Relaxed structures from a DFT study of a Si vacancy near the interface of pseudomorphic Ge on Si(001)

They can include metastable forms and reference structures, such as a clean host or a free molecule. Learned potentials proposed many of the starting structures, and made any amorphous part.

A periodic cell (Ge240Si239), relaxed in HSE06:
479
Lattice="12.174 12.174 0 -12.174 12.174 0 0 0 33.8162" pbc="T T T"
Ge -0.611 1.826 0.698
Ge 3.043 3.043 0.698
Ge -1.827 5.478 0.698
Ge 1.825 6.695 0.698
Ge -6.694 7.917 0.697
Ge 5.477 7.912 0.698
Ge -3.044 9.133 0.698
Ge 9.127 9.127 0.697
Ge 0.608 10.349 0.698
Ge -7.912 11.566 0.698
Ge 4.26 11.566 0.699
Ge -4.261 12.784 0.697
Ge 7.911 12.782 0.699
Ge -0.61 14.001 0.698
Ge 3.044 15.219 0.698
Ge -5.479 16.434 0.697
Ge 6.696 16.437 0.699
Ge -1.829 17.652 0.698
Ge 1.826 18.871 0.699
Ge 0.608 22.521 0.699
Ge -1.219 3.652 2.166
Ge 2.434 4.869 2.167
Ge -6.085 6.091 2.166
Ge 6.086 6.086 2.166
Ge -2.435 7.306 2.166
Ge 1.217 8.522 2.167
Ge -7.303 9.741 2.167
Ge 4.868 9.738 2.166
Ge -3.653 10.958 2.166
Ge 8.518 10.953 2.166
Ge -0.001 12.175 2.167
Ge 12.171 12.173 2.166
Ge -8.522 13.392 2.167
Ge 3.652 13.392 2.166
Ge -4.87 14.609 2.166
Ge 7.304 14.609 2.166
Ge -1.219 15.827 2.166
Ge 2.436 17.045 2.166
Ge -2.437 19.477 2.167
Ge 1.217 20.696 2.166
Ge -3.045 3.044 3.63
Ge 0.607 4.26 3.629
Ge 4.261 5.477 3.63
Ge -4.259 6.7 3.632
Ge -0.61 7.914 3.631
Ge -9.131 9.131 3.628
Ge 3.043 9.13 3.631
Ge -5.478 10.35 3.631
Ge 6.693 10.345 3.632
Ge -1.827 11.567 3.63
Ge 10.345 11.564 3.628
Ge -10.349 12.782 3.628
Ge 1.826 12.784 3.629
Ge -6.695 14 3.63
Ge 5.478 14 3.63
Ge -3.045 15.218 3.63
Ge 0.609 16.436 3.628
Ge 4.262 17.654 3.628
Ge -4.263 18.868 3.631
Ge -0.61 20.087 3.628
Ge 1.216 2.434 5.093
Ge -3.653 4.871 5.094
Ge -0.002 6.086 5.095
Ge 3.652 7.303 5.095
Ge -4.867 8.527 5.098
Ge 7.301 8.517 5.098
Ge -1.219 9.742 5.095
Ge -9.74 10.956 5.092
Ge 2.436 10.958 5.095
Ge -6.087 12.175 5.096
Ge 6.086 12.174 5.094
Ge -2.437 13.393 5.095
Ge 9.737 13.391 5.093
Ge 1.217 14.611 5.092
Ge -7.303 15.825 5.095
Ge 4.87 15.828 5.093
Ge -3.654 17.043 5.096
Ge 0 18.262 5.092
Ge 3.653 19.48 5.093
Ge -1.22 21.912 5.093
Ge -0.61 1.825 6.558
Ge -1.828 5.48 6.561
Ge 1.826 6.693 6.558
Ge -6.696 7.915 6.559
Ge 5.476 7.904 6.567
Ge -3.043 9.14 6.567
Ge 9.129 9.129 6.559
Ge 0.608 10.351 6.558
Ge -7.914 11.564 6.558
Ge 4.262 11.565 6.561
Ge -4.262 12.785 6.563
Ge 7.912 12.782 6.559
Ge -0.611 14.005 6.556
Ge -9.13 15.213 6.556
Ge 3.043 15.22 6.558
Ge -5.478 16.433 6.563
Ge 6.696 16.436 6.559
Ge -1.827 17.655 6.558
Ge 1.826 18.872 6.557
Ge 0.608 22.52 6.557
Ge -1.218 3.65 8.024
Ge 2.436 4.864 8.021
Ge -6.089 6.089 8.023
Ge -2.439 7.308 8.025
Ge 1.217 8.522 8.018
Ge -7.305 9.74 8.025
Ge 4.872 9.737 8.025
Ge -3.651 10.968 8.037
Ge 8.523 10.956 8.023
Ge -12.173 12.172 8.022
Ge -0.003 12.18 8.021
Ge -8.523 13.388 8.023
Ge 3.651 13.394 8.024
Ge -4.87 14.609 8.031
Ge 7.304 14.609 8.024
Ge -1.218 15.831 8.023
Ge 2.433 17.046 8.022
Ge -6.09 18.251 8.037
Ge -2.435 19.478 8.025
Ge 1.217 20.696 8.024
Ge 0.612 4.254 9.485
Ge 4.254 5.457 9.502
Ge -4.267 6.699 9.49
Ge -0.609 7.917 9.483
Ge -9.132 9.131 9.49
Ge 3.042 9.128 9.483
Ge -5.482 10.349 9.494
Ge 6.7 10.345 9.49
Ge -1.821 11.587 9.502
Ge 10.351 11.561 9.487
Ge -10.347 12.776 9.489
Ge 1.821 12.79 9.485
Ge -6.7 13.994 9.492
Ge 5.476 14.004 9.489
Ge -3.041 15.225 9.492
Ge 9.131 15.214 9.49
Ge 0.607 16.442 9.489
Ge 4.257 17.657 9.487
Ge -4.259 18.869 9.494
Ge -0.609 20.087 9.49
Ge -3.654 4.87 10.948
Ge 0.007 6.086 10.94
Ge 3.653 7.3 10.946
Ge -1.22 9.744 10.946
Ge 2.426 10.958 10.94
Ge 6.087 12.175 10.948
Ge 1.218 2.426 10.954
Ge -4.882 8.522 10.96
Ge 7.315 8.522 10.96
Ge -9.739 10.953 10.959
Ge -6.089 12.173 10.962
Ge -2.418 13.421 10.976
Ge 9.743 13.384 10.953
Ge 1.215 14.619 10.954
Ge -7.322 15.797 10.976
Ge 4.864 15.834 10.953
Ge -3.652 17.045 10.962
Ge -0.002 18.265 10.959
Ge 3.645 19.479 10.956
Ge -1.212 21.913 10.956
Ge -0.603 1.813 12.421
Ge -1.816 5.472 12.398
Ge 1.83 6.69 12.41
Ge -6.712 7.917 12.43
Ge 5.478 7.913 12.408
Ge -3.045 9.131 12.408
Ge 0.604 10.354 12.41
Ge -7.916 11.559 12.432
Ge 4.249 11.573 12.398
Ge -4.255 12.789 12.414
Ge 7.916 12.777 12.412
Ge 3.036 15.231 12.421
Ge -5.486 16.429 12.414
Ge 6.691 16.441 12.412
Ge -1.824 17.66 12.431
Ge 1.821 18.88 12.427
Ge -3.029 21.301 12.43
Ge 0.613 22.513 12.428
Ge -0.593 14.05 12.456
Ge -9.148 15.168 12.456
Ge -1.214 3.646 13.868
Ge 2.435 4.858 13.874
Ge -6.089 6.092 13.884
Ge 6.083 6.085 13.87
Ge -2.419 7.298 13.855
Ge 1.216 8.522 13.866
Ge -7.325 9.738 13.908
Ge 4.852 9.746 13.855
Ge -3.65 10.959 13.87
Ge 8.522 10.952 13.884
Ge -0.002 12.186 13.874
Ge -8.562 13.326 13.95
Ge 3.647 13.398 13.867
Ge -4.871 14.609 13.88
Ge 7.304 14.609 13.863
Ge -1.179 15.892 13.95
Ge 2.43 17.06 13.898
Ge -2.415 19.481 13.907
Ge 1.217 20.696 13.908
Ge 0.003 24.333 13.898
Ge -3.045 3.045 15.32
Ge 0.614 4.234 15.332
Ge 4.259 5.476 15.333
Ge -4.238 6.687 15.313
Ge -0.602 7.902 15.328
Ge 3.035 9.142 15.328
Ge -5.474 10.345 15.331
Ge 6.671 10.358 15.313
Ge -1.825 11.568 15.333
Ge 1.819 12.81 15.332
Ge -6.701 13.99 15.342
Ge 5.479 13.999 15.32
Ge -3.04 15.229 15.342
Ge -4.267 18.873 15.331
Ge 10.345 11.569 15.352
Ge 4.262 17.649 15.352
Ge -0.594 20.097 15.397
Ge 3.027 21.295 15.397
Ge -10.389 12.656 15.458
Ge 0.648 16.561 15.457
Ge 1.22 2.406 16.809
Ge -3.647 4.865 16.789
Ge -0.001 6.067 16.791
Ge 3.629 7.304 16.788
Ge -4.807 8.52 16.767
Ge 7.24 8.524 16.767
Ge -1.196 9.74 16.788
Ge 2.434 10.977 16.791
Ge -6.125 12.151 16.802
Ge 6.08 12.18 16.789
Ge -2.449 13.391 16.799
Ge 9.728 13.399 16.793
Ge 1.213 14.638 16.809
Ge -7.292 15.827 16.799
Ge 4.879 15.819 16.793
Ge -3.616 17.068 16.801
Ge 3.688 19.476 16.848
Ge -1.255 21.916 16.848
Ge -9.889 10.771 17.025
Ge 0.148 18.446 17.024
Si -0.614 1.793 18.195
Si -1.82 5.456 18.196
Si 1.816 6.687 18.197
Si -6.61 7.904 18.166
Si 5.444 7.918 18.194
Si -3.011 9.126 18.194
Si 9.043 9.141 18.166
Si 0.617 10.358 18.197
Si -7.949 11.51 18.219
Si 4.253 11.588 18.196
Si -4.284 12.771 18.197
Si 7.902 12.79 18.194
Si -0.62 14.016 18.201
Si -9.121 15.202 18.201
Si 3.047 15.251 18.195
Si -5.457 16.447 18.197
Si 6.705 16.429 18.194
Si -1.792 17.709 18.218
Si 2.028 19.173 18.551
Si 0.404 22.218 18.552
Si 2.44 4.86 19.544
Si -6.062 6.078 19.546
Si 6.089 6.1 19.54
Si -2.419 7.292 19.545
Si 1.217 8.522 19.544
Si -7.285 9.68 19.529
Si 4.852 9.753 19.544
Si -3.656 10.944 19.54
Si 8.495 10.966 19.546
Si -0.006 12.185 19.544
Si -8.532 13.362 19.547
Si -4.87 14.609 19.545
Si 7.304 14.609 19.549
Si -1.209 15.856 19.547
Si -2.456 19.539 19.528
Si -1.213 3.627 19.551
Si 12.124 12.129 19.568
Si 3.646 13.417 19.551
Si 2.483 17.089 19.568
Si -0.527 20.39 20.585
Si 2.961 21.003 20.586
Si -3.05 3.057 20.907
Si 0.618 4.235 20.901
Si 4.265 5.481 20.899
Si -4.244 6.693 20.903
Si -0.601 7.904 20.905
Si 3.034 9.141 20.905
Si -5.479 10.326 20.902
Si 6.677 10.351 20.903
Si -1.831 11.564 20.899
Si 10.289 11.62 20.93
Si -10.366 12.723 20.883
Si 1.816 12.81 20.901
Si -6.703 13.991 20.894
Si 5.483 13.987 20.907
Si -3.038 15.227 20.894
Si 0.626 16.495 20.882
Si 4.317 17.599 20.93
Si -4.262 18.892 20.902
Si -9.787 10.759 22.057
Si 0.047 18.46 22.056
Si 1.222 2.394 22.247
Si -6.099 12.155 22.239
Si -2.44 13.395 22.249
Si 1.211 14.65 22.247
Si -7.301 15.823 22.249
Si -3.642 17.063 22.239
Si 3.676 19.45 22.209
Si -1.242 21.943 22.209
Si -3.647 4.876 22.266
Si 0.008 6.07 22.255
Si 3.648 7.308 22.254
Si -4.854 8.517 22.257
Si 7.287 8.528 22.257
Si -1.215 9.737 22.254
Si 2.426 10.975 22.255
Si 6.08 12.168 22.266
Si 9.708 13.428 22.284
Si 4.899 15.791 22.284
Si -7.97 11.47 23.496
Si -1.771 17.749 23.496
Si 1.826 18.892 23.549
Si 0.607 22.5 23.549
Si -0.609 1.824 23.613
Si -1.818 5.475 23.617
Si 1.827 6.689 23.612
Si -6.691 7.912 23.588
Si 5.468 7.915 23.615
Si -3.035 9.129 23.615
Si 9.125 9.133 23.588
Si 0.606 10.355 23.612
Si 4.251 11.57 23.617
Si -4.271 12.777 23.6
Si 7.896 12.791 23.63
Si -0.61 14.019 23.599
Si -9.13 15.199 23.599
Si 3.042 15.221 23.613
Si -5.47 16.441 23.6
Si 6.711 16.427 23.63
Si -7.314 9.729 24.939
Si -8.539 13.326 24.896
Si -1.201 15.892 24.895
Si 2.419 17.064 24.934
Si -2.427 19.49 24.939
Si 1.217 20.696 24.935
Si 0.014 24.328 24.934
Si -1.212 3.649 24.974
Si 2.437 4.856 24.961
Si 6.086 6.086 24.962
Si -2.431 7.302 24.971
Si 1.217 8.522 24.965
Si 4.864 9.742 24.971
Si -3.653 10.958 24.962
Si 8.527 10.956 24.958
Si -0.003 12.189 24.961
Si 3.645 13.396 24.973
Si -4.87 14.609 24.951
Si 7.304 14.609 24.993
Si 6.08 18.262 24.958
Si -3.036 3.04 26.334
Si 0.613 4.26 26.327
Si 4.26 5.47 26.318
Si -4.265 6.695 26.318
Si -0.607 7.916 26.326
Si 3.04 9.129 26.326
Si -5.488 10.346 26.305
Si 6.699 10.349 26.318
Si -1.827 11.575 26.318
Si 10.361 11.557 26.306
Si -10.346 12.771 26.301
Si 1.821 12.785 26.326
Si -6.712 13.968 26.276
Si 5.469 14.005 26.334
Si -3.029 15.251 26.276
Si 0.606 16.448 26.301
Si 4.246 17.661 26.306
Si -4.253 18.872 26.305
Si -0.604 20.09 26.304
Si 3.037 21.302 26.304
Si 1.222 2.424 27.669
Si -3.654 4.871 27.68
Si 0.002 6.088 27.682
Si 3.652 7.298 27.677
Si -4.876 8.524 27.671
Si 7.309 8.521 27.671
Si -1.219 9.746 27.677
Si -9.739 10.953 27.668
Si 2.432 10.957 27.682
Si -6.089 12.171 27.665
Si 6.088 12.174 27.68
Si -2.428 13.419 27.652
Si 9.751 13.381 27.675
Si 1.211 14.62 27.669
Si -7.312 15.8 27.652
Si 4.856 15.838 27.675
Si -3.651 17.047 27.665
Si -0.002 18.266 27.668
Si 3.646 19.483 27.671
Si -1.213 21.91 27.671
Si -0.602 1.821 29.034
Si -1.827 5.48 29.038
Si 1.827 6.695 29.04
Si -6.7 7.914 29.031
Si 5.481 7.91 29.03
Si -3.048 9.135 29.03
Si 0.606 10.35 29.04
Si -7.913 11.564 29.028
Si 4.261 11.564 29.037
Si -4.257 12.795 29.013
Si 7.918 12.78 29.033
Si -0.611 14.008 29.029
Si -9.13 15.21 29.03
Si 3.035 15.224 29.035
Si -5.483 16.423 29.013
Si 6.689 16.438 29.033
Si -1.827 17.654 29.028
Si 1.822 18.872 29.032
Si -3.041 21.304 29.031
Si 0.611 22.521 29.032
Si -1.216 3.65 30.391
Si 2.436 4.864 30.391
Si -6.09 6.09 30.393
Si -2.437 7.309 30.392
Si 1.217 8.522 30.396
Si -7.305 9.741 30.39
Si 4.87 9.736 30.392
Si -3.652 10.968 30.381
Si 8.523 10.954 30.393
Si -12.171 12.171 30.395
Si -0.002 12.18 30.391
Si -8.522 13.388 30.391
Si 3.65 13.394 30.391
Si -4.87 14.609 30.385
Si 7.304 14.609 30.389
Si -1.219 15.831 30.391
Si 2.431 17.048 30.395
Si -6.089 18.251 30.381
Si -2.435 19.478 30.39
Si 1.217 20.696 30.393
Si 4.261 5.475 31.749
Si -5.476 10.354 31.745
Si -1.828 11.569 31.749
Si -6.695 14 31.749
Si -3.046 15.218 31.749
Si -4.264 18.864 31.745
Si -3.045 3.044 31.751
Si 0.609 4.259 31.752
Si -4.262 6.698 31.752
Si -0.611 7.914 31.754
Si -9.13 9.131 31.753
Si 3.044 9.13 31.754
Si 6.696 10.346 31.752
Si 10.348 11.564 31.753
Si -10.346 12.781 31.754
Si 1.825 12.785 31.752
Si 5.478 14.001 31.751
Si 0.606 16.437 31.754
Si 4.259 17.654 31.753
Si -0.61 20.087 31.753
Si 1.217 2.433 33.108
Si -3.652 4.871 33.106
Si -0.001 6.086 33.107
Si 3.652 7.302 33.106
Si -4.869 8.527 33.104
Si 7.302 8.517 33.104
Si -1.219 9.742 33.106
Si -9.739 10.956 33.109
Si 2.434 10.958 33.107
Si -6.087 12.175 33.105
Si 6.086 12.173 33.106
Si -2.436 13.393 33.106
Si 9.737 13.391 33.107
Si 1.217 14.611 33.108
Si -7.304 15.825 33.106
Si 4.87 15.827 33.107
Si -3.654 17.043 33.105
Si -0.002 18.263 33.109
Si 3.652 19.48 33.108
Si -1.219 21.912 33.108
